w-AlN, (Ge_Al + O_N) complex, charge +1, spin 1/2, about Cs symmetry / r2SCAN on HSE06 geometries (remark: this charge is never the stable one) / spin population summed over all Al atoms 0.06 electrons / spin population summed over all Ge atoms 0.43 electrons / spin population summed over all N atoms 0.34 electrons / spin population summed over all O atoms 0.17 electrons
bare cubic TaN(100), distorted, N atom (bonded to O, and to Ta of the surface) of intact adsorbed NO, coverage 0.65 per nm² / r2SCAN on r2SCAN+rVV10 geometries (remark: the thin slab distorts; the surface is metastable, as it has a lower form; a bond of the surface opens) / Bader effective charge of nitrogen in the ground state -0.53 e / Q_Bader of N (final state, incl. core-hole charge) -0.60 e / increase in the adsorbate's Bader electron population with the core hole (an overestimate of the charge transfer) 0.87